Simulation summary

rev-vdW-DF2 predicts that Ir(CH₂CHCH₂)₃ on CH₃C-precovered Ir(111) (3.7 CH₃C/nm²) (A = 1.61 nm²) has a q_Bader(ads) of -0.01 e, a ΔWF on adsorption of -0.56 eV and a highest unscaled harmonic adsorbate frequency ω_max of 3111 cm⁻¹. rev-vdW-DF2 gives surface-bound SiBrCH₃ on silicon-terminated C54-TiSi₂(111) a q_Bader(ads) of -0.16 e, a ΔΦ_ads at an area of 1.36 nm² per adsorbate of 0.00 eV and a highest unscaled harmonic adsorbate frequency ω_max of 3028 cm⁻¹. r2SCAN+rVV10 predicts that W(CO)6 adsorbed on hydroxylated α-Al2O3(0001), with 15.3 bridging OH per nm² (coverage 0.73 per nm², intact) has a total Bader charge summed over the adsorbate atoms, net of nuclear charge of -0.01 e and an adsorption-induced change in vacuum level, ΔE_vac of -0.13 eV. rev-vdW-DF2 gives Al(acac)(CH₃) adsorbed on Al/Ni-terminated NiAl(110) (acac: acetylacetonate) a q_Bader(ads) of 0.50 e, a ΔΦ_ads at an area of 0.94 nm² per adsorbate of -0.84 eV and a highest unscaled harmonic adsorbate frequency ω_max of 3114 cm⁻¹. rev-vdW-DF2 gives SiH3SiH2 adsorbed on Ni/Si-terminated NiSi(010) (axes b < a < c) (remark: an adsorbate has partly split) a q_Bader(ads) of 0.20 e, a ΔΦ_ads at an area of 1.16 nm² per adsorbate of -0.23 eV and a highest unscaled harmonic adsorbate frequency ω_max of 2140 cm⁻¹. rev-vdW-DF2 predicts that cyclo[CH₂CHCHCHCH₂CHCHCH] on Si-terminated PtSi(011) (axes b < a < c) has a q_Bader(ads) of -1.06 e, a ΔΦ_ads at an area of 1.58 nm² per adsorbate of -0.58 eV and a highest unscaled harmonic adsorbate frequency ω_max of 3045 cm⁻¹. r2SCAN+rVV10 predicts that MeOH adsorbed on amorphous InGaZnO4 with 6.9 OH per nm² (molecular adsorption, coverage 0.86 nm⁻²) (remark: one small patch, and a learned potential made the glass; the surface is metastable, as it has a lower form; at best metastable, as a reacted form is lower in r2SCAN+rVV10) has a total Bader charge summed over the adsorbate atoms, net of nuclear charge of 0.02 e and an adsorption-induced change in vacuum level, ΔE_vac of -0.37 eV. r2SCAN+rVV10 predicts that SiMe4 adsorbed on Ge(100)-(2×1), with one H on each dimer atom (molecular adsorption, coverage 0.78 nm⁻²) has a total Bader charge summed over the adsorbate atoms, net of nuclear charge of -0.02 e and an adsorption-induced change in vacuum level, ΔE_vac of -0.05 eV. r2SCAN+rVV10 predicts that GaEt3 adsorbed on hydroxylated monoclinic HfO2(-111), with 2.3 terminal OH and 2.3 bridging OH per nm² (molecular adsorption, coverage 0.76 nm⁻²) has a total Bader charge summed over the adsorbate atoms, net of nuclear charge of -0.03 e and an adsorption-induced change in vacuum level, ΔE_vac of 0.13 eV. rev-vdW-DF2 predicts that SiH2OH adsorbed on Si-terminated hexagonal MoSi2(10-11) (remark: the surface itself rearranges; some starts fell apart, so it may be short-lived) has a q_Bader(ads) of -0.52 e, a ΔΦ_ads at an area of 1.07 nm² per adsorbate of -0.43 eV and a highest unscaled harmonic adsorbate frequency ω_max of 3433 cm⁻¹. rev-vdW-DF2 gives SiCl2N(CH3)2 adsorbed on Si-terminated TiSi(210) (axes b < c < a) a q_Bader(ads) of -0.70 e, a ΔΦ_ads at an area of 0.97 nm² per adsorbate of -0.04 eV and a highest unscaled harmonic adsorbate frequency ω_max of 3040 cm⁻¹. r2SCAN+rVV10 gives WOCl4 adsorbed on Si(100)-(2×1), with one OH and one H on each dimer, and every OH on the same side of the row (coverage 0.85 per nm², intact) (remark: the gap nearly closes, so it's sensitive to the cell and method) a total Bader charge summed over the adsorbate atoms, net of nuclear charge of -0.10 e and an adsorption-induced change in vacuum level, ΔE_vac of 0.73 eV.